DFT results

Crystal  Case  Functional  Remark  Change in transition-state energy from the clean surface, with both energies relative to the gas [eV]
the reaction CH3CH2I* → CH2CH2I* + H* on Mo(110) precovered with 1.7 PhEt per nm²  1.75 nm² cell, PhEt: ethylbenzene  rev-vdW-DF2  this method missed its lab check on clean surfaces' barriers; the layer rearranges into a higher form than its reference, and a lower one may exist; the search may have missed a lower arrangement of the layer; the clean surface's value is doubtful; the saddle is mainly another motion than the bond's breaking; a reactant or product has no intact minimum; the clean surface's cell may differ in width; further bonds break past the saddle  0.32
the reaction SiCl4* → SiCl3* + Cl* on Ni-terminated δ-Ni2Si(100) (axes b < a < c) precovered with 22.9 Ni per nm²  1.05 nm² cell  RPBE//rev-vdW-DF2  the saddle is mainly another motion than the bond's breaking; the clean surface's value is doubtful; further bonds break past the saddle  -0.19
reaction Co(iPr-amd)2* → Co(CH3CH(CH2)NC(CH3)NCH(CH3)CH3)(iPr-amd)* + H* on Co/Si-terminated CoSi(100) precovered with 14.1 Si per nm²  1.56 nm² cell, iPr-amd: N,N'-diisopropylacetamidinate  rev-vdW-DF2  this method missed its lab check on clean surfaces' barriers; the surface itself rearranges; the clean surface was searched harder than the layer; DFT didn't follow the whole path; it binds differently on the clean surface  3.67
the reaction Ir(C2H4)2(acac)* → Ir(C2H4)2* + acac* on Ir(111) precovered with 5.0 C2H5 per nm²  1.61 nm² cell, acac: acetylacetonate  RPBE//rev-vdW-DF2  the barrier may be too high, as the path starts above the reactants' lowest state; DFT didn't follow the whole path; it binds differently on the clean surface  5.03